At the scalar-relativistic r2SCAN level, a free pair of neutral argon and zinc atoms (lowest-lying state found, unrestricted orbitals) shows a net unpaired electron count at an internuclear distance of 0.5 Å of 2, a net unpaired electron count at an internuclear distance of 0.6 Å of 2, a net unpaired electron count at an internuclear distance of 0.7 Å of 0.00, a net unpaired electron count at an internuclear distance of 0.8 Å of 0.00, a net unpaired electron count at an internuclear distance of 0.9 Å of 0.00 and a net unpaired electron count at an internuclear distance of 1 Å of 0.00. At the scalar-relativistic PBE0 level, a free pair of neutral boron and zinc atoms (lowest-lying state found, unrestricted orbitals) (remark: unlike r2SCAN's) shows a net unpaired electron count at an internuclear distance of 1.6 Å of 1. According to scalar-relativistic r2SCAN, a free pair of neutral neon and yttrium atoms (lowest-lying state found, unrestricted orbitals) has a net unpaired electron count at an internuclear distance of 0.2 Å of 1, a net unpaired electron count at an internuclear distance of 0.25 Å of 1, a net unpaired electron count at an internuclear distance of 0.3 Å of 1, a net unpaired electron count at an internuclear distance of 0.35 Å of 1, a net unpaired electron count at an internuclear distance of 0.4 Å of 1 and a net unpaired electron count at an internuclear distance of 0.45 Å of 1. At the scalar-relativistic r2SCAN level, a free pair of neutral helium and tin atoms (lowest-lying state found, unrestricted orbitals) shows a net unpaired electron count at an internuclear distance of 0.35 Å of 2, a net unpaired electron count at an internuclear distance of 0.4 Å of 2, a net unpaired electron count at an internuclear distance of 0.45 Å of 2, a net unpaired electron count at an internuclear distance of 0.5 Å of 2, a net unpaired electron count at an internuclear distance of 0.6 Å of 2 and a net unpaired electron count at an internuclear distance of 0.7 Å of 2. At the scalar-relativistic r2SCAN level, an isolated pair of neutral Al and I atoms (lowest electronic state found, spin-unrestricted) shows a net unpaired electron count at an internuclear distance of 0.25 Å of 0.00, a net unpaired electron count at an internuclear distance of 0.3 Å of 0.00, a net unpaired electron count at an internuclear distance of 0.35 Å of 0.00, a net unpaired electron count at an internuclear distance of 0.4 Å of 2, a net unpaired electron count at an internuclear distance of 0.45 Å of 4 and a net unpaired electron count at an internuclear distance of 0.5 Å of 2. According to scalar-relativistic MP2, an isolated pair of neutral Te and La atoms (lowest electronic state found, spin-unrestricted) (remark: unlike r2SCAN's) has a net unpaired electron count at an internuclear distance of 0.8 Å of 1, a net unpaired electron count at an internuclear distance of 0.9 Å of 7 and a net unpaired electron count at an internuclear distance of 1.3 Å of 1. At the scalar-relativistic LDA level, an isolated pair of neutral B and V atoms (lowest electronic state found, spin-unrestricted) (remark: unlike r2SCAN's) shows a net unpaired electron count at an internuclear distance of 0.4 Å of 2, a net unpaired electron count at an internuclear distance of 0.45 Å of 2, a net unpaired electron count at an internuclear distance of 0.5 Å of 2, a net unpaired electron count at an internuclear distance of 0.6 Å of 2, a net unpaired electron count at an internuclear distance of 0.7 Å of 2 and a net unpaired electron count at an internuclear distance of 0.8 Å of 2. At the scalar-relativistic MP2 level, an isolated pair of neutral Al and As atoms (lowest electronic state found, spin-unrestricted) (remark: unlike r2SCAN's) shows a net unpaired electron count at an internuclear distance of 0.3 Å of 0.00, a net unpaired electron count at an internuclear distance of 0.35 Å of 0.00 and a net unpaired electron count at an internuclear distance of 2 Å of 0.00. At the scalar-relativistic Hartree-Fock level, a free pair of neutral iodine and xenon atoms (lowest-lying state found, unrestricted orbitals) (remark: unlike r2SCAN's) shows a net unpaired electron count at an internuclear distance of 0.6 Å of 3. At the scalar-relativistic LDA level, an isolated pair of neutral Y and Ag atoms (lowest electronic state found, spin-unrestricted) (remark: unlike r2SCAN's) shows a net unpaired electron count at an internuclear distance of 0.5 Å of 2 and a net unpaired electron count at an internuclear distance of 1.8 Å of 0.00. At the scalar-relativistic r2SCAN level, a free pair of neutral chlorine and thallium atoms (lowest-lying state found, unrestricted orbitals) shows a net unpaired electron count at an internuclear distance of 1.3 Å of 0.00, a net unpaired electron count at an internuclear distance of 1.4 Å of 0.00, a net unpaired electron count at an internuclear distance of 1.5 Å of 0.00, a net unpaired electron count at an internuclear distance of 1.6 Å of 0.00, a net unpaired electron count at an internuclear distance of 1.8 Å of 0.00 and a net unpaired electron count at an internuclear distance of 2 Å of 0.00. At the scalar-relativistic r2SCAN level, a free pair of neutral calcium and vanadium atoms (lowest-lying state found, unrestricted orbitals) shows a net unpaired electron count at an internuclear distance of 0.2 Å of 1, a net unpaired electron count at an internuclear distance of 0.25 Å of 1, a net unpaired electron count at an internuclear distance of 0.3 Å of 1, a net unpaired electron count at an internuclear distance of 0.35 Å of 1, a net unpaired electron count at an internuclear distance of 0.4 Å of 1 and a net unpaired electron count at an internuclear distance of 0.45 Å of 1.